DFT results

V2Mo8Al (C2/m, #12) | r2SCAN | formation energy from the elements: -0.10 eV per atom